Calculated properties

Formula & Space group & Case & Theory & Remark & Result & expt. \\
\hline
TiIrO$_{4}$ & - & (100) slab, ~10 Å slab cut parallel to {110} of the tetragonal parent structure, with S occupying the outermost O sites & DFT (r2SCAN) & - & work function Φ 6.4 eV & - \\
In$_{6}$Se$_{5}$S & #8 & - & MACE-MPA-0+D3(BJ) (machine-learned potential) & - & wavenumber of the lowest-lying optical phonon at the Brillouin zone centre (negative if imaginary) 42.03 cm⁻¹ & - \\
monoclinic CoAs$_{2}$ & - & (001) surface, 10.6 Å thick film & DFT (PBE) & - & calculated band-gap energy 0.0 eV & bulk CoAs2 (P21/c): band gap = 0.35 eV (thermal gap, approximate) \\
GeSiO4 & Cmmm & Sn substituting for Ge, 1 in 4 & SCAN & - & calculated maximum gap around the Fermi energy 3.036 eV; calculated HOMO-LUMO energy gap ΔE$_{HL}$ 3.036 eV & - \\
ordered W$_{0.5}$Mo$_{0.5}$Te$_{2}$ & #31 & nanosheet, 2 layers thick & rVV10 & - & work function Φ 4.6 eV & - \\
Sc$_{2}$BC$_{2}$ & #139 & neutral antisite B on the C sublattice, 25-atom supercell at -0.75% (001) epitaxial strain & DFT (PBEsol) & - & mean outward NN displacement Δr around the defect 0.122 Å; largest displacement of a host atom 0.122 Å & - \\
FeB-type TiSi & Pnma & (100) surface, 6.5 Å film & DFT (PBEsol) & - & average nearest-neighbor distance 2.428 Å; slab thickness between the outermost nuclei 4.801 Å; minimum distance between any two atoms 2.364 Å & - \\
Ti$_{3}$VO$_{8}$ & #12 & - & DFT (PBE) & doubtful & density of states within about 0.4 eV of the Fermi energy 0.276 states/eV per atom; spin polarization near the Fermi level 90.24 % & - \\
ordered Hf$_{0.25}$Zr$_{0.75}$O$_{2}$ & #71 & (001) surface, 6.9 Å thick film & DFT (PBE) & - & valence band maximum below the vacuum level 7.4 eV & - \\
ScTaN$_{2}$O & #65 & - & r2SCAN+rVV10 & doubtful & harmonic mean of the directional hole effective masses 0.658 m0 & - \\
Sc$_{4}$AlGaN$_{6}$ & #12 & - & DFT (PBEsol) & - & cell volume per atom 10 Å³/atom & - \\
Ga$_{2}$AlAs$_{3}$ & #9 & - & MS2 & - & harmonic mean of the directional hole effective masses 0.212 m0 & - \\
LaNiBN & #129 & (001) surface, 22.4 Å thick film & DFT (PBE) & - & average nearest-neighbor distance 1.908 Å; slab thickness between the outermost nuclei 20.09 Å; minimum distance between any two atoms 1.443 Å & - \\
Mg2SSe & I-4m2 & - & DFT (PBE) & - & unit-cell parameter a 8.262 Å; c-axis length 11.68 Å & - \\
PbZnS2 & Cm & - & DFT (PBEsol) & - & unit-cell parameter a 12.89 Å; b-axis lattice constant 3.748 Å; c-axis length 4.022 Å; D$_{calc}$ 5.767 g/cm^3; average nearest-neighbor distance 2.408 Å; conventional unit cell angle β 93.93 ° & - \\
BaCuF$_{4}$ & #36 & neutral missing Ba atom, cell size N$_{atoms}$ = 24 & DFT (PBEsol) & doubtful & mean outward NN displacement Δr around the defect 0.148 Å; largest displacement of a host atom 0.283 Å & - \\